Simulation summary

Formula & Symmetry & System & Theory & Remark & Result \\
\hline
AlZnSbTe & R3m, #160 & - & r2SCAN+rVV10 & - & largest principal value of the r2SCAN BTE lattice thermal conductivity tensor at 300 K 16.90 W/(m K) \\
CdMgSi2P4 & I-4, #82 & - & r2SCAN+rVV10 & - & largest principal value of the r2SCAN BTE lattice thermal conductivity tensor at 300 K 13.99 W/(m K) \\
PbGeTeO6 & P312, #149 & - & r2SCAN & - & largest principal value of the r2SCAN BTE lattice thermal conductivity tensor at 300 K 6.80 W/(m K) \\
Cd3Mg2TeS4 & Cmc2_1, #36 & temperature: 300, grain: 20 & r2SCAN & - & largest principal value of the r2SCAN BTE lattice thermal conductivity tensor at 300 K 4.13 W/(m K); mean κ_lat at 300 K with no phonon–isotope scattering (r2SCAN phonon BTE) 3.28 W/(m K); four-phonon contribution to the total scattering rate of heat-carrying phonons at 300 K (BTE, r2SCAN) 14.2 %; r2SCAN BTE mean free path Λ_50 at 50% thermal conductivity accumulation at 300 K 197.3 nm; lattice thermal conductivity along the a axis at 300 K from the Boltzmann transport equation with r2SCAN 2.53 W/(m K); lattice thermal conductivity along the b axis at 300 K (BTE, r2SCAN) 3.02 W/(m K) \\
InScTe3 & R3m, #160 & temperature: 300, grain: 1 & r2SCAN+rVV10 & - & largest principal value of the r2SCAN BTE lattice thermal conductivity tensor at 300 K 5.86 W/(m K); mean κ_lat at 300 K with no phonon–isotope scattering (r2SCAN phonon BTE) 4.47 W/(m K); four-phonon contribution to the total scattering rate of heat-carrying phonons at 300 K (BTE, r2SCAN) 11.5 %; r2SCAN BTE mean free path Λ_50 at 50% thermal conductivity accumulation at 300 K 43.0 nm; lattice thermal conductivity along the a axis at 300 K from the Boltzmann transport equation with r2SCAN 5.86 W/(m K); lattice thermal conductivity along the b axis at 300 K (BTE, r2SCAN) 5.86 W/(m K) \\
ThK2Te3 & C2/m, #12 & - & r2SCAN & - & largest principal value of the r2SCAN BTE lattice thermal conductivity tensor at 300 K 1.39 W/(m K) \\
CdInPSe & R3m & temperature: 300, grain: 50 & r2SCAN & - & largest principal value of the r2SCAN BTE lattice thermal conductivity tensor at 300 K 11.07 W/(m K); mean κ_lat at 300 K with no phonon–isotope scattering (r2SCAN phonon BTE) 10.86 W/(m K); four-phonon contribution to the total scattering rate of heat-carrying phonons at 300 K (BTE, r2SCAN) 19.5 %; r2SCAN BTE mean free path Λ_50 at 50% thermal conductivity accumulation at 300 K 173.0 nm; lattice thermal conductivity along the a axis at 300 K from the Boltzmann transport equation with r2SCAN 11.07 W/(m K); lattice thermal conductivity along the b axis at 300 K (BTE, r2SCAN) 11.07 W/(m K) \\
SnInTe3 & R-3, #148 & temperature: 300 & r2SCAN+rVV10 & - & largest principal value of the r2SCAN BTE lattice thermal conductivity tensor at 300 K 1.69 W/(m K); mean κ_lat at 300 K with no phonon–isotope scattering (r2SCAN phonon BTE) 1.37 W/(m K); four-phonon contribution to the total scattering rate of heat-carrying phonons at 300 K (BTE, r2SCAN) 7.7 %; r2SCAN BTE mean free path Λ_50 at 50% thermal conductivity accumulation at 300 K 34.7 nm; lattice thermal conductivity along the a axis at 300 K from the Boltzmann transport equation with r2SCAN 1.69 W/(m K); lattice thermal conductivity along the b axis at 300 K (BTE, r2SCAN) 1.69 W/(m K) \\
SnMg3Cs2P4 & Cm, #8 & - & r2SCAN+rVV10 & - & largest principal value of the r2SCAN BTE lattice thermal conductivity tensor at 300 K 3.63 W/(m K) \\
thortveitite-type indium pyrosilicate & - & - & r2SCAN & - & largest principal value of the r2SCAN BTE lattice thermal conductivity tensor at 300 K 10.85 W/(m K) \\
SnBe2GeP4 & I-4, #82 & - & r2SCAN & - & largest principal value of the r2SCAN BTE lattice thermal conductivity tensor at 300 K 41.29 W/(m K) \\
YAlO3 & Pnma & - & r2SCAN & - & largest principal value of the r2SCAN BTE lattice thermal conductivity tensor at 300 K 12.29 W/(m K) \\
α-quartz silicon dioxide & P3_221, #154 & - & r2SCAN & - & largest principal value of the r2SCAN BTE lattice thermal conductivity tensor at 300 K 8.40 W/(m K) \\
Al2MgTe4 & I-4, #82 & - & r2SCAN+rVV10 & - & largest principal value of the r2SCAN BTE lattice thermal conductivity tensor at 300 K 6.05 W/(m K) \\
ordered Mg0.75Cd0.25Te & P-4m2, #115 & - & r2SCAN+rVV10 & - & largest principal value of the r2SCAN BTE lattice thermal conductivity tensor at 300 K 6.60 W/(m K) \\
GaInAg2O4 & P-3m1, #164 & - & r2SCAN & - & largest principal value of the r2SCAN BTE lattice thermal conductivity tensor at 300 K 17.79 W/(m K); r2SCAN isotope effect P = (κ_pure − κ_nat)/κ_nat on the lattice thermal conductivity at 300 K 0.76 % \\
ZnCu2SiTeS3 & Cm, #8 & - & r2SCAN & - & largest principal value of the r2SCAN BTE lattice thermal conductivity tensor at 300 K 6.56 W/(m K) \\
Nd3GaO6 & Cmc21 & - & r2SCAN & - & largest principal value of the r2SCAN BTE lattice thermal conductivity tensor at 300 K 5.80 W/(m K) \\
In3AgAs2S2 & P-4m2, #115 & - & r2SCAN+rVV10 & - & largest principal value of the r2SCAN BTE lattice thermal conductivity tensor at 300 K 2.27 W/(m K) \\
HgAg2O2 & P4_32_12, #96 & - & r2SCAN & - & largest principal value of the r2SCAN BTE lattice thermal conductivity tensor at 300 K 2.44 W/(m K) \\
Al2Cu2SeS3 & C2, #5 & - & r2SCAN & - & largest principal value of the r2SCAN BTE lattice thermal conductivity tensor at 300 K 6.30 W/(m K) \\
ordered ZnSe0.25S0.75 & P-43m, #215 & - & r2SCAN & - & largest principal value of the r2SCAN BTE lattice thermal conductivity tensor at 300 K 21.11 W/(m K); r2SCAN isotope effect P = (κ_pure − κ_nat)/κ_nat on the lattice thermal conductivity at 300 K 6.1 % \\
YSbO4 & P-1, #2 & - & r2SCAN & - & largest principal value of the r2SCAN BTE lattice thermal conductivity tensor at 300 K 6.45 W/(m K) \\
ScAsO3 & R3m & - & r2SCAN & - & largest principal value of the r2SCAN BTE lattice thermal conductivity tensor at 300 K 13.51 W/(m K) \\
Mg2GaAsN4 & Pmn21 & - & r2SCAN & - & largest principal value of the r2SCAN BTE lattice thermal conductivity tensor at 300 K 66.70 W/(m K) \\
HfCs2S3 & Cmcm, #63 & - & r2SCAN & - & largest principal value of the r2SCAN BTE lattice thermal conductivity tensor at 300 K 1.15 W/(m K) \\
Zn2HgMg2Se5 & C2, #5 & temperature: 300 & r2SCAN & - & largest principal value of the r2SCAN BTE lattice thermal conductivity tensor at 300 K 2.83 W/(m K); mean κ_lat at 300 K with no phonon–isotope scattering (r2SCAN phonon BTE) 2.69 W/(m K); four-phonon contribution to the total scattering rate of heat-carrying phonons at 300 K (BTE, r2SCAN) 18.0 %; r2SCAN BTE mean free path Λ_50 at 50% thermal conductivity accumulation at 300 K 134.0 nm; lattice thermal conductivity along the a axis at 300 K from the Boltzmann transport equation with r2SCAN 2.54 W/(m K); lattice thermal conductivity along the b axis at 300 K (BTE, r2SCAN) 2.65 W/(m K) \\
In5AgTe8 & P-42m, #111 & - & r2SCAN & - & largest principal value of the r2SCAN BTE lattice thermal conductivity tensor at 300 K 2.29 W/(m K) \\
In5As3S3 & Cm, #8 & temperature: 300 & r2SCAN & - & largest principal value of the r2SCAN BTE lattice thermal conductivity tensor at 300 K 7.50 W/(m K); mean κ_lat at 300 K with no phonon–isotope scattering (r2SCAN phonon BTE) 6.91 W/(m K); four-phonon contribution to the total scattering rate of heat-carrying phonons at 300 K (BTE, r2SCAN) 11.2 %; r2SCAN BTE mean free path Λ_50 at 50% thermal conductivity accumulation at 300 K 200.9 nm; lattice thermal conductivity along the a axis at 300 K from the Boltzmann transport equation with r2SCAN 7.29 W/(m K); lattice thermal conductivity along the b axis at 300 K (BTE, r2SCAN) 6.04 W/(m K) \\
Mg3WN4 & Pmn21 & - & r2SCAN & - & largest principal value of the r2SCAN BTE lattice thermal conductivity tensor at 300 K 41.79 W/(m K) \\
Y4AuTe3 & R-3m & temperature: 300 & r2SCAN+rVV10 & without scattering by electrons; metallic, and in good metals electrons carry most of the heat; the lattice part leaves out scattering by electrons, so may be too high & largest principal value of the r2SCAN BTE lattice thermal conductivity tensor at 300 K 4.72 W/(m K); mean κ_lat at 300 K with no phonon–isotope scattering (r2SCAN phonon BTE) 4.36 W/(m K); lattice thermal conductivity along the a axis at 300 K from the Boltzmann transport equation with r2SCAN 4.15 W/(m K); lattice thermal conductivity along the b axis at 300 K (BTE, r2SCAN) 4.15 W/(m K); lattice thermal conductivity κ_L in the c direction at 300 K from the phonon BTE with the r2SCAN functional 4.72 W/(m K) \\
pyrochlore In2Pt2O7 & - & - & r2SCAN & - & largest principal value of the r2SCAN BTE lattice thermal conductivity tensor at 300 K 15.87 W/(m K); r2SCAN isotope effect P = (κ_pure − κ_nat)/κ_nat on the lattice thermal conductivity at 300 K 0.19 % \\